Calculated properties

1. WAs₂ [C2/m], neutral interstitial K atom, 36-atom simulation cell, As-rich chemical potentials: HSE06 (remark: doubtful: it includes the strain energy of another functional's geometry) formation energy 8.21 eV
2. Pb5HgTe6 [C2/m], neutral Pb vacancy (site 3 of 3), 36-atom cell, from the pure elements: r2SCAN (remark: doubtful: the cell's symmetry or starting geometry may have kept it from a lower structure) formation energy 1.84 eV